Compound, Symmetry, System, Method, Remark, Result
HfZrCN, P4mm, "neutral C vacancy (next to 5 Hf and 1 Zr), 48-atom cell", r2SCAN+SOC, -, electronic density of states near the Fermi level (within about 0.4 eV) 0.244 states/eV per atom
TiNi2CuAl2, Amm2, "(010) surface, 8.5 Å film", r2SCAN+rVV10, -, E_vac − E_F 4.59 eV
AlCuPdY3Mg3, P3, "neutral vacancy on the yttrium sublattice (V_{Y}), 27-atom supercell, referenced to the pure elements", GGA-PBEsol, -, E_f 2.71 eV
Y3Co2Sn3, C2/m, "(010) surface, 6.5 Å film", HSE, doubtful: it includes the strain energy of another functional's geometry, surface energy per unit area 1.55 J m⁻²
Ni3Co5Fe2, P3m1, -, vdW-DF-C09, -, electronic density of states near the Fermi level (within about 0.4 eV) 1.401 states/eV per atom; near-E_F spin polarization -20.19 %; largest local magnetic moment (spin contribution) 2.089 μ_B
Cu8Cr, I4/mmm, -, HSE, doubtful: it includes the strain energy of another functional's geometry, E_f 0.06 eV atom⁻¹
NiTaP, Pnma, "(010) surface, 5.3 Å thick", HSE, doubtful: it includes the strain energy of another functional's geometry, surface energy per unit area 2.48 J m⁻²
MoBr2Cl2, C2/m, -, r2SCAN+rVV10, -, bulk elastic modulus 23 GPa
NbMo3Se4Te4, P3m1, "In substituting for Mo (next to 6 Se), 1 in 9", LDA, -, electronic density of states near the Fermi level (within about 0.4 eV) 0.550 states/eV per atom
BaAgHgGa3, P63/mmc, -, HSE12s, -, calculated bandgap energy 0.00 eV
Rh6MgSiAs3, P-6m2, "neutral silicon on the arsenic site (Si_{As}), 33-atom supercell, referenced to the pure elements", PET-MAD-S 1.6 (machine-learned potential), -, E_f -0.57 eV
AuCsTeSe2, C2/c, "(001) surface, 14.5 Å thick", PBEsol+D3, doubtful: it includes the strain energy of another functional's geometry, surface energy per unit area 0.27 J m⁻²
MoTaN, Cm, "(010) surface, 7.3 Å thick", optB88-vdW, -, E_vac − E_F 4.09 eV
ZnCo2Ge, P4/mmm, "(110) surface, 4.0 Å thick", r2SCAN+rVV10, -, net magnetization 0.77 μB per atom
Ag2Co2Ru5Nb3, Pm, "neutral silver on the ruthenium site (Ag_{Ru}) (next to 2 Co, 4 Nb and 6 Ru), 24-atom supercell", GGA-PBEsol, -, mean outward relaxation of the nearest neighbours around the defect 0.039 angstrom; largest host-atom relaxation distance 0.122 angstrom
TaPd5Zn4, P4/mmm, -, HSE, doubtful: it includes the strain energy of another functional's geometry, E_f -0.65 eV atom⁻¹
Ga3In3S2Te4, Cm, -, LDA, -, hole eff. mass (directional harmonic avg.) 0.692 m₀
zeta-Sn3Cu10, P63/m, "tin-site arsenic (As_{Sn}), 1/6 substitution", GGA-PBEsol, -, substitution energy 0.51 eV
FrZnBi, P-6m2, "(11-20) surface, 7.0 Å film", HSE, doubtful: it includes the strain energy of another functional's geometry, surface energy per unit area 0.22 J m⁻²
Mo2Ta3, I4/mmm, -, OFR2, -, electronic density of states near the Fermi level (within about 0.4 eV) 0.903 states/eV per atom
PbSrBa2Se4, P2/m, "neutral vacancy on the barium sublattice (V_{Ba}) (site 2 of 2), 32-atom supercell, referenced to the pure elements", HSE, doubtful: it includes the strain energy of another functional's geometry, E_f 7.40 eV
cubic perovskite MnRbF3, -, -, DD-RSH-CAM, not the ground state, calculated bandgap energy 8.20 eV
VCuAg2Te4, P-42m, "copper-site cadmium (Cd_{Cu}), 1/4 substitution", GGA-PBEsol, -, net magnetic moment of the simulation cell (spin only) 1 μ_B; largest local magnetic moment (spin contribution) 0.670 μ_B
Pt2BaAs2, I4/mmm, -, r2SCAN+SOC, -, electronic density of states near the Fermi level (within about 0.2 eV) 0.485 states/eV per atom